DFT results

Cu1 Ga1 Te2 (space group P3m1, trigonal)
functional: DFT-r2SCAN
lattice constant a: 4.266 Å
lattice constant c: 6.998 Å
density: 5.849 g/cm³
mean distance to the nearest neighbour: 2.568 Å
mean distance from Ga to its 4 nearest neighbours: 2.689 Å
expt.: Cu1 Ga1 Te2 (chalcopyrite, I-42d): density = 5.99 g/cm³

Te3Se4 (space group C2/m)
functional: r²SCAN+D3(BJ)
lattice constant a: 12.75 Å
lattice constant b: 3.869 Å
lattice constant c: 9.327 Å